First-principles data

Compound; Symmetry; Case; Method; Mean distance to the nearest neighbour [Å]; Distance between the film's outermost nuclei [Å]; Shortest distance between two atoms [Å]
B2 CoFe; -; (110) face, 8.0 Å thick film; DFT-PBE; 2.418; 6.080; 2.369
ScAlO3; C2/m; (100) surface, 6.2 Å film; DFT-PBEsol; 1.829; 4.048; 1.767
Pb4SSe2Te; C2/m; (100) surface, 7.1 Å film; DFT-PBEsol; 2.836; 6.559; 2.663
intermetallic NiAl2; Immm; (001) face, 12.0 Å thick film; DFT-PBE; 2.563; 10.77; 2.543